Crystal & Space group & Case & Method & Result \\
\hline
CuIn$_{3}$Sb$_{2}$Te$_{2}$ & P-4m2, No. 115 & uniaxial strain ∥ [100]: -1% & hybrid DFT (HSE06) & theoretical smallest direct gap 0.522 eV \\
CdSnF$_{6}$ & P312, No. 149 & - & hybrid DFT (HSE06) & theoretical smallest direct gap 6.441 eV \\
Ga$_{6}$P$_{3}$As$_{2}$Sb & Pmm2, No. 25 & - & optB88-vdW & theoretical smallest direct gap 0.491 eV \\
Pb6S3SeTe2 & C2/m & +1.8% shear strain between [010] and [100] & hybrid DFT (HSE06) & theoretical smallest direct gap 0.924 eV; energy relative to the unstrained cell 1.452 meV/atom; shear stress 0.875 GPa \\